MoRhAl [Imm2], in the unit cell of MoRhCu | r2SCAN-L | electronic DOS in a window of about ±0.2 eV centered on the Fermi energy: 0.642 states/eV per atom | mean Fermi velocity ⟨vF⟩: 3.945 10⁵ m/s
LiTl₄F₅ [I4/m] | PBEsol | volume per atom: 17.7 Å³ per atom